{"compound": "monoclinic RuGdO4", "space_group": "P21/c", "system": "(001) surface, film 3.6 angstroms in thickness", "method": "DFT (PBEsol)", "remark": "not the ground state", "ionization energy [eV]": 4.62}
{"compound": "Sn2Ge3Si3", "space_group": "P3m1", "system": "Al substituting for Ge (next to 3 Si and 1 Sn), under -1.5% of biaxial strain in the (0001) plane (on the ordered crystal's own axes), 16.7% Al", "method": "DFT-LDA", "theoretical HOMO-LUMO energy gap ΔEHL [eV]": 0.000}
{"compound": "CaCO3", "space_group": "P-1", "system": "(001) surface, 12.5 Å film", "method": "hybrid DFT (HSE06)", "theoretical bandgap energy [eV]": 6.24}
{"compound": "orthorhombic Ag2Au6Ge", "space_group": "Cmmm", "system": "(010) surface, film 7.0 angstroms in thickness", "method": "hybrid DFT (HSE06)", "theoretical bandgap energy [eV]": 0.00}
{"compound": "half-Heusler BiAuCa", "system": "(110) surface, film 14.5 angstroms in thickness", "method": "DFT (PBEsol)", "density of electronic states g(E) within roughly 0.2 eV on either side of the Fermi level [states/eV per atom]": 0.199}
{"compound": "orthorhombic V4C3", "space_group": "Cmmm", "system": "neutral vacancy on the vanadium sublattice (v_V) (5-fold site), 28-atom host supercell, V-rich regime", "method": "WC", "remark": "doubtful: it includes the strain energy of another functional's geometry", "ΔEf [eV]": 5.20}
{"compound": "rhombohedral CaSrNF", "space_group": "R3m", "system": "(11-20) surface, film 9.0 angstroms in thickness", "method": "sX-LDA", "ionization energy [eV]": 2.93}
{"compound": "LaPt2AlSi", "space_group": "P4/nmm", "system": "neutral Al-on-Pt antisite (5-fold site), 40-atom cell", "method": "DFT (PBEsol)", "density of electronic states g(E) within roughly 0.4 eV on either side of the Fermi level [states/eV per atom]": 0.625}